PBE0-D3(BJ)/SMD//B3LYP-D4 predicts that the aqueous oxidation of the Si-Si bond of Si(SiH3)2(OH)-SiH3 (a cluster model of silicon) by H2O2 with H3O⁺ (3 further explicit waters, etchant at 1 mol/L, its parts already together, one-step oxidation) (remark: this method missed its lab check; the change with temperature is unreliable) has a lg(k/s⁻¹) per bond from Eyring theory at 80 °C and c(preassociated etchant) = 1 mol/L of -3.7. PBE0-D3(BJ)/SMD//B3LYP-D4 gives water-induced Si–H scission in the Si model cluster Si(SiH3)2F-H under aqueous conditions (associative pathway in pure water, 3 extra explicit H2O) (remark: this method missed its lab check; the change with temperature is unreliable) a log10 of the Eyring rate constant per bond (s⁻¹) in pure water at 80 °C of 2.1 and a log10 of the Eyring rate constant per bond (s⁻¹) in pure water at 160 °C of 2.5. PBE0-D3(BJ)/SMD//B3LYP-D4 gives F⁻-induced Si–Si bond scission in the silicon model cluster SiH2(OH)–Si(SiH3)3 in water (1 M etchant, 3 more waters treated explicitly, associative channel) (remark: this method missed its lab check; the change with temperature is unreliable; B3LYP-D4 and ωB97M-V disagree, so the saddle may be misplaced) a log10 of the Eyring rate constant per bond (s⁻¹) at 80 °C and 1 M etchant of 4.4. r2SCAN-D4/SMD//B3LYP-D4 gives Si–N bond cleavage by aqueous H2PO4⁻ in the silicon nitride cluster model SiF3-N(SiH3)2 (1 M etchant, 3 more waters treated explicitly, associative channel) (remark: this method missed its lab check; the change with temperature is unreliable; another path, with a much lower barrier, may be taken instead; ωB97M-V's Si-N barriers are far below those from measured etch rates) a log10 of the Eyring rate constant per bond (s⁻¹) at 80 °C and 1 M etchant of 6.1 and a log10 of the Eyring rate constant per bond (s⁻¹) at 160 °C and 1 M etchant of 5.5. r2SCAN-D4/SMD//B3LYP-D4 gives the aqueous cleavage of the Si-O bond of Si(OH)2-O in the ring Si(OH)2O(Si(OH)2O)2 (a cluster model of strained SiO2) by HF with H3O⁺ (microsolvated by 3 additional H2O, c(preassociated etchant) = 1 mol/L, associative path) (remark: this method missed its lab check; the change with temperature is unreliable) a lg(k/s⁻¹) per bond from Eyring theory at 80 °C and c(preassociated etchant) = 1 mol/L of 4.3. PBE0-D3(BJ)/SMD//B3LYP-D4 predicts that the aqueous cleavage of the Si-O bond of Si(OH)2-O in the ring Si(OH)2O(SiH2O)3 (a cluster model of SiO2) by water (3 further explicit waters, in pure water, associative path) (remark: this method missed its lab check; the change with temperature is unreliable) has a log10 of the Eyring rate constant per bond (s⁻¹) in pure water at 80 °C of -1.2 and a log10 of the Eyring rate constant per bond (s⁻¹) in pure water at 160 °C of -0.5. ωB97M-V/C-PCM//B3LYP-D4 predicts that the Si–Cl bond-breaking reaction in the aqueous acid hydrolysis of Si(OH)3-Cl by H3O⁺ (1 M etchant, 3 more waters treated explicitly, associative channel) (remark: this method missed its lab check; the change with temperature is unreliable; probably too high, as the hydronium must stay beside the bond) has a log10 of the Eyring rate constant per bond (s⁻¹) at 80 °C and 1 M etchant of 0.7 and a log10 of the Eyring rate constant per bond (s⁻¹) at 160 °C and 1 M etchant of 1.0. ωB97M-V/C-PCM//B3LYP-D4 gives the aqueous cleavage of the Si-H bond of Si(SiH3)(PH2)(OH)-H (a cluster model of silicon with phosphorus) by water (associative pathway in pure water, 3 extra explicit H2O) (remark: this method missed its lab check; the change with temperature is unreliable) a log10 of the Eyring rate constant per bond (s⁻¹) in pure water at 80 °C of -4.3 and a log10 of the Eyring rate constant per bond (s⁻¹) in pure water at 160 °C of -2.7. PBE0-D3(BJ)/SMD//B3LYP-D4 gives HF-mediated Sn–O bond scission in the SnO2 model cluster Sn(OH)3-OSn(OH)3 in water (3 additional explicit H₂O, etchant at 1 mol L⁻¹, path starting with binding of the new group at the metal center) (remark: this method missed its lab check; the change with temperature is unreliable; the metal has fewer neighbors than in many solids, so may react far more easily than its film; the metal may hold too few waters; ωB97M-V's barriers on metals are below measured ones; forms with a further bridge, which can be much lower, were left out) a log10 of the Eyring rate constant per bond (s⁻¹) at 80 °C and 1 M etchant of 6.2. ωB97M-V/C-PCM//B3LYP-D4 predicts that the breaking of the silicon-silicon bond in SiH2(OH)-SiH(SiH3)2 (a molecular model of silicon) by the OH⁻ ion in water (extra explicit H2O: 3, etchant: 1 mol/L, pathway: direct, no adduct) (remark: this method missed its lab check; the change with temperature is unreliable) has a log10 of the Eyring rate constant per bond (s⁻¹) at 80 °C and 1 M etchant of 2.5. PBE0-D3(BJ)/SMD//B3LYP-D4 gives HF2⁻-mediated cleavage of the Si-O bond of SiH3-OH in water (1 M etchant, 3 more waters treated explicitly, associative channel) (remark: this method missed its lab check; the change with temperature is unreliable) a log10 of the Eyring rate constant per bond (s⁻¹) at 80 °C and 1 M etchant of 3.0. r2SCAN-D4/SMD//B3LYP-D4 predicts that Si-Cl hydrolysis of Si(SiH3)3-Cl by H2O (halogen-etched Si cluster model, aqueous) (associative pathway in pure water, 3 extra explicit H2O) (remark: this method missed its lab check; the change with temperature is unreliable) has a log10 of the Eyring rate constant per bond (s⁻¹) in pure water at 80 °C of 7.7 and a log10 of the Eyring rate constant per bond (s⁻¹) in pure water at 160 °C of 7.2. LC-ωPBE-D3(BJ)/SMD//B3LYP-D4 predicts that the aqueous cleavage of the Si-H bond of SiH2(GeH3)-H (a cluster model of SiGe) by water (3 further explicit waters, in pure water, direct path with no adduct) (remark: this method missed its lab check; the change with temperature is unreliable) has a log10 of the Eyring rate constant per bond (s⁻¹) in pure water at 80 °C of -7.4 and a log10 of the Eyring rate constant per bond (s⁻¹) in pure water at 160 °C of -5.2. r2SCAN-D4/SMD//B3LYP-D4 gives the aqueous oxidation of the Si-Si bond of Si(OH)3-SiH3 (a cluster model of silicon) by HO2⁻ (1 further explicit water, etchant at 1 mol/L, multistep oxidation) (remark: this method missed its lab check; the change with temperature is unreliable; with so few waters the separated reactants lie too high, so the etchant seems too reactive) a log10 of the Eyring rate constant per bond (s⁻¹) at 80 °C and 1 M etchant of 9.4. ωB97M-V/C-PCM//B3LYP-D4 gives H2SO4-mediated Si–O bond scission in the SiO2 model cluster Si(OSiH3)(OH)2-OSiH3 in water (microsolvated by 3 additional H2O, c(preassociated etchant) = 1 mol/L, associative path) (remark: this method missed its lab check; the change with temperature is unreliable) a lg(k/s⁻¹) per bond from Eyring theory at 80 °C and c(preassociated etchant) = 1 mol/L of 0.1 and a lg(k/s⁻¹) per bond from Eyring theory at 160 °C and c(preassociated etchant) = 1 mol/L of 0.3. PBE0-D3(BJ)/SMD//B3LYP-D4 predicts that Si-O bond breaking by H2O2(aq), without O-O scission, in SiO2 modeled as a Si(OSiH3)F2-OSiH3 cluster (1 M etchant, 3 more waters treated explicitly, associative channel) (remark: this method missed its lab check; the change with temperature is unreliable) has a log10 of the Eyring rate constant per bond (s⁻¹) at 80 °C and 1 M etchant of -0.2. LC-ωPBE-D3(BJ)/SMD//B3LYP-D4 gives HBr-mediated Ga–O bond scission in the Ga2O3 model cluster Ga(OH)2(H2O)-OGa(OH)2(H2O) in water (extra explicit H2O: 3, etchant: 1 mol/L, preassociated, pathway: metal binds incoming ligand first) (remark: this method missed its lab check; the change with temperature is unreliable; the metal has fewer neighbors than in many solids, so may react far more easily than its film; the metal may hold too few waters; ωB97M-V's barriers on metals are below measured ones; forms with a further bridge, which can be much lower, were left out) a lg(k/s⁻¹) per bond from Eyring theory at 80 °C and c(preassociated etchant) = 1 mol/L of 7.1. PBE0-D3(BJ)/SMD//B3LYP-D4 gives neutral Ge–Si bond hydrolysis in GeH2(SiH3)–SiH3 (SiGe cluster model) in water (+3 explicit H2O, pure H2O, direct, no adduct) (remark: this method missed its lab check; the change with temperature is unreliable; ωB97M-V's barriers for Ge and SiGe are far above those from measured etch rates) a log10 of the Eyring rate constant per bond (s⁻¹) in pure water at 80 °C of -17.1 and a log10 of the Eyring rate constant per bond (s⁻¹) in pure water at 160 °C of -12.8. ωB97M-V/C-PCM//B3LYP-D4 gives the aqueous cleavage of the Si-N bond of Si(NH2)3-NHSi(NH2)3 (a cluster model of silicon nitride) by water (helped by H3PO4) (3 further explicit waters, etchant at 1 mol/L, associative path) (remark: this method missed its lab check; the change with temperature is unreliable; probably overstates the barrier, as another protonated group would leave first; ωB97M-V's Si-N barriers are far below those from measured etch rates) a log10 of the Eyring rate constant per bond (s⁻¹) at 80 °C and 1 M etchant of 7.3 and a log10 of the Eyring rate constant per bond (s⁻¹) at 160 °C and 1 M etchant of 6.7. LC-ωPBE-D3(BJ)/SMD//B3LYP-D4 predicts that the aqueous cleavage of the Si-Cl bond of Si(OH)3-Cl by F⁻ (3 further explicit waters, etchant at 1 mol/L, associative path) (remark: this method missed its lab check; the change with temperature is unreliable) has a log10 of the Eyring rate constant per bond (s⁻¹) at 80 °C and 1 M etchant of 6.0. LC-ωPBE-D3(BJ)/SMD//B3LYP-D4 gives the aqueous oxidation of the Ge-Si bond of Ge(OSiH3)3-SiH3 (a cluster model of SiGe under its native oxide) by HO2⁻ (3 further explicit waters, etchant at 1 mol/L, multistep oxidation) (remark: this method missed its lab check; the change with temperature is unreliable; another path, with a much lower barrier, may be taken instead; ωB97M-V's barriers for Ge and SiGe are far above those from measured etch rates) a log10 of the Eyring rate constant per bond (s⁻¹) at 80 °C and 1 M etchant of 3.1. ωB97M-V/C-PCM//B3LYP-D4 gives Si–H bond oxidation in SiH3-H by aqueous H2O2 (one-step oxidation pathway at c_etchant = 1 M, model with 3 additional explicit H₂O) (remark: this method missed its lab check; the change with temperature is unreliable) a log10 of the Eyring rate constant per bond (s⁻¹) at 80 °C and 1 M etchant of -9.5. PBE0-D3(BJ)/SMD//B3LYP-D4 predicts that the aqueous cleavage of the Hf-O bond of Hf(OH)3-OY(OH)2(H2O) (a cluster model of doped or mixed HfO2) by HF with H3O⁺ (extra explicit H2O: 3, etchant: 1 mol/L, preassociated, pathway: metal binds incoming ligand first) (remark: this method missed its lab check; the change with temperature is unreliable; the metal has fewer neighbors than in many solids, so may react far more easily than its film; the metal may hold too few waters; ωB97M-V's barriers on metals are below measured ones; forms with a further bridge, which can be much lower, were left out) has a lg(k/s⁻¹) per bond from Eyring theory at 80 °C and c(preassociated etchant) = 1 mol/L of 7.2. DLPNO-CCSD(T)/CBS//B3LYP-D4 plus ωB97M-V/SMD solvation gives OH⁻ attack on SiH2(OSiH3)–OSiH3 (molecular model of HSQ) in water with cleavage of the Si–O bond (1 M etchant, 3 more waters treated explicitly, associative channel) (remark: this method missed its lab check; the change with temperature is unreliable) a log10 of the Eyring rate constant per bond (s⁻¹) at 80 °C and 1 M etchant of 4.2.